Simulation summary

formula; case; theory; remark; ground-state partial charge on C from Bader analysis [e]; Bader charge of C with the core hole (hole charge included) [e]; adsorbate Bader electron gain in the core-hole state (overstates charge transfer); CLS_max − CLS_min for C 1s over like atoms (initial state) [eV]
amorphous SiO2 surface with OH at an areal density of 4.1 nm⁻²; "C atom (in C6H16NSi; bonded to 3 H and Si; one of 2 alike) of the adsorbed product of the step O-H* + SiMe3(NEt2) → O-SiMe2(NEt2)* + CH4, 0.69 nm⁻² coverage"; r²SCAN on r²SCAN+rVV10 geometries; "one small patch, and a learned potential made the glass; the surface is metastable, as it has a lower form; the product may have lower forms"; -0.73; -1.40; 0.07; 0.09